We ran Stillinger-Weber (force field) on Cd3Hg2Se4Te (Imm2, No. 44) and found that its mean atomic volume is 29.1 A^3/atom.
We ran DFT (PBEsol) on Sc3P2Bi (P63/mmc, No. 194) (-3% axial strain in the [0001] direction) and found that its calculated band gap is 0.00 eV.
We ran mBEEF on Sc2CrCu9 (P4/mmm, No. 123) (remark: doubtful: it includes the strain energy of another functional's geometry) and found that its heat of formation is 0.01 eV per atom.
We ran DFT (PBEsol) on Sn2CdBi2 (I4/mmm, No. 139) and found that its density of electronic states g(E) within roughly 0.2 eV on either side of the Fermi level is 0.522 states/eV per atom.
When MgZrPd2 (P4/mmm, No. 123) is calculated with DFT (PBEsol), the heat of formation is -0.66 eV per atom.
When Zr3S2Te2Se2 (P1) (P1 order with 53% unlike pairs) is calculated with MACE-MPA-0 (machine-learned potential) (remark: doubtful: it includes the strain energy of another functional's geometry), the heat of formation is -1.24 eV per atom.
We ran DFT (r2SCAN) on Au3NbSeTe3 (R3m, No. 160) and found that its heat of formation is -0.34 eV per atom.
We ran PET-OMat-S (machine-learned potential) on Fe2Ni7 (P-62m, No. 189) (-1.2% equibiaxial strain in (10-10)) and found that its mean atomic volume is 10.9 A^3/atom.
When Bi2Sb2Se3Te3 (R-3m) (R-3m order with 0% unlike pairs) is calculated with r2SCAN+D3(BJ), the mean atomic volume is 30.8 A^3/atom.
We ran LAK on Ti3Pt2NiSi3 (P3m1, No. 156) and found that its directional harmonic mean hole mass ⟨1/mh*⟩⁻¹ is 2.110 m0.
We ran PET-OMat-S+D3(BJ) (machine-learned potential) on C4H3BrN2 (P21/c) (at 2 GPa) and found that its lowest Γ-point phonon frequency excluding acoustic modes (imaginary reported as negative) is -68.82 cm-1.
We ran LAK on Hf2BiN (R3m, No. 160) and found that its density of electronic states g(E) within roughly 0.2 eV on either side of the Fermi level is 0.440 states/eV per atom and its mean magnitude of the group velocity on the Fermi surface is 5.578 10⁵ m/s.